Simulation summary

formula  system  method  remark  favored charge state with the Fermi energy at the 4H-SiC VBM [e]  q at EF = E_CBM (4H-SiC) [e]
C dangling bond (backed by three Si) near the interface of nitrided SiO2 on 4H-SiC(11-20)  interface 1, depth 0.8 Å on the 4H-SiC side  r2SCAN  one site in one model; shallow levels aren't counted  0.00  -1